Calculated properties

| compound | space group | theory | wave-like tunneling fraction of the lattice thermal conductivity at 300 K from the Boltzmann transport equation with r2SCAN [%] | ⟨Γ/ω⟩ (phonon BTE, r2SCAN, 300 K) [%] |
|---|---|---|---|---|
| MoCdN2 | P63/mmc, hexagonal | Boltzmann equation in r2SCAN | 0.99 | 1.23 |